First-principles data

## indium gallium aluminum nitride InGaAlN3 (P3m1, no. 156), C_N center (next to 1 Al and 3 Ga), C doping level: 16.7%
WC results
calculated gap between filled and empty levels: 0.000 eV

## 2H-SiC (P63mc), Al substituting for Si, under -0.5% of biaxial strain in the (0001) plane, 25% Al
DFT-HSE06 results
calculated gap between filled and empty levels: 0.000 eV

## PdSeS (P21/c), Sb substituting for S, 1 in 8
rVV10 results
calculated gap between filled and empty levels: 0.000 eV

## GeSi5N8 (I-4, no. 82), C_N center (next to 1 Ge and 2 Si), 1 out of 16
PBE0@PBE results
calculated gap between filled and empty levels: 2.980 eV
net spin moment of the cell: 1 μB
largest spin moment on one atom: 0.228 μB

## 2H-copper indium oxide (P63/mmc, no. 194), V_In⁰ center, 32-atom host supercell
DFT-PBE results
calculated gap between filled and empty levels: 0.000 eV

## lead cadmium telluride Pb4CdTe5 (I4/m, no. 87)
DFT (LDA) results
calculated gap between filled and empty levels: 0.000 eV

## hafnium zirconium sulfide Hf2ZrS6 (P-3m1, no. 164), P_S center (site 2 of 3), 1 out of 24
PBE+D3(BJ) results
calculated gap between filled and empty levels: 0.000 eV

## SnGe6Si (P3m1, no. 156), Al_Si center, 1 out of 4
rev-vdW-DF2 results
calculated gap between filled and empty levels: 0.000 eV

## indium gallium arsenide In4Ga3As7 (Cm, no. 8), V_In⁰ center (site 2 of 4), 42-atom host supercell
DFT-PBEsol results
remark: doubtful: the moment doesn't fit the electron count, so bands are partly filled on this k-mesh
calculated gap between filled and empty levels: 0.000 eV

## In6AsSb5 (P-4m2)
MS2 results
calculated gap between filled and empty levels: 0.000 eV

## InGa3B2P6 (P3m1), neutral P vacancy (site 5 of 6), 36-atom cell
DFT-r2SCAN results
remark: doubtful: the moment doesn't fit the electron count, so bands are partly filled on this k-mesh
calculated gap between filled and empty levels: 0.000 eV

## lead metagermanate (C2/m, no. 12), V_O⁰ center (next to 2 Ge), 30-atom host supercell
DFT-HSE06 results
calculated gap between filled and empty levels: 0.819 eV

## W2MoSi6 (C222), neutral H interstitial, 36-atom cell
DFT-PBEsol results
calculated gap between filled and empty levels: 0.000 eV

## SnGeSi6 (P-42m, no. 111)
PW91 results
calculated gap between filled and empty levels: 0.130 eV

## YInN2 (P4/nmm), Si substituting for In, 1 in 8
DFT-PBE results
calculated gap between filled and empty levels: 0.000 eV

## potassium zinc phosphide K4ZnP2 (R-3m, no. 166), V_Zn⁰ center, biaxially strained by +1% in the (0001) plane, cell of 28 atoms
PBE0 results
calculated gap between filled and empty levels: 1.451 eV

## Cd4SeTe3 (R3m, no. 160), Al_Cd center (site 3 of 4), 1 out of 16
DFT-PBEsol results
calculated gap between filled and empty levels: 0.000 eV

## trilithium bismuthide (P63/mmc, no. 194), V_Li⁰ center (9-fold site), 24-atom host supercell
PBEsol+D3(BJ) results
calculated gap between filled and empty levels: 0.000 eV

## magnesium mercury telluride MgHg4Te5 (F222, no. 22), Ga_Hg center (site 1 of 2), 1 out of 12
DFT-r2SCAN results
calculated gap between filled and empty levels: 0.000 eV

## Sb4S3Te3 (P-1, no. 2), S_i⁰ center, 30-atom host supercell
WC results
calculated gap between filled and empty levels: 0.000 eV

## Zn5CdSe3Te3 (P3m1, no. 156)
DFT-PBE results
calculated gap between filled and empty levels: 0.109 eV

## SiGe11 (P3m1), In substituting for Si, 1 in 4
r2SCAN+rVV10 results
calculated gap between filled and empty levels: 0.000 eV

## schafarzikite-type zinc antimonite, Sn_Sb center, 1 out of 8
PBE0@PBE results
calculated gap between filled and empty levels: 1.645 eV
largest spin moment on one atom: 0.201 μB

## calcium magnesium iron hydride CaMgFeH6 (F-43m, no. 216), In_Fe center, 1 out of 4
mBJ results
calculated gap between filled and empty levels: 0.000 eV

## MgAu2TiGe2 (R3m)
RPBE results
calculated gap between filled and empty levels: 0.195 eV

## GeSi3 (P3m1, no. 156), V_Si⁰ center (site 6 of 12), 48-atom host supercell
DFT-PBE results
calculated gap between filled and empty levels: 0.000 eV

## Hg2SSe (P3m1), under -0.75% of biaxial strain in the (0001) plane
DFT-PBE results
calculated gap between filled and empty levels: 0.000 eV

## 2H-molybdenum(IV) selenide (P63/mmc, no. 194), Mo_i⁰ center, 24-atom host supercell
DFT (LDA) results
remark: doubtful: the moment doesn't fit the electron count, so bands are partly filled on this k-mesh
calculated gap between filled and empty levels: 0.000 eV

## In2CS (R3m, no. 160), V_In⁰ center (4-fold site), 28-atom host supercell
DFT-PBE results
remark: doubtful: the moment doesn't fit the electron count, so bands are partly filled on this k-mesh
calculated gap between filled and empty levels: 0.000 eV

## MoWS3Se (P3m1, no. 156), S_Mo⁰ center, 24-atom host supercell
DFT (LDA) results
calculated gap between filled and empty levels: 0.000 eV

## LiAgCl2 (I41/amd), Ni substituting for Ag, 1 in 8
HSEsol results
calculated gap between filled and empty levels: 1.903 eV
net spin moment of the cell: 1 μB
largest spin moment on one atom: 0.909 μB

## W3MoS4Te4 (P3m1), neutral S-on-W antisite (site 2 of 3), 36-atom cell
PBE+D3(BJ) results
calculated gap between filled and empty levels: 0.000 eV